Computed values

Q: What does r2SCAN+rVV10 give for sinoite (Si2ON2)?
A: The mass per unit volume is 2.83 g/cm^3, the formation energy ΔE_cp relative to the most competing phases is -17 meV per atom and the cohesive energy of the solid is 6.29 eV per atom.
When it is measured, the density is 2.84 g/cm³ (sinoite, calculated from X-ray cell).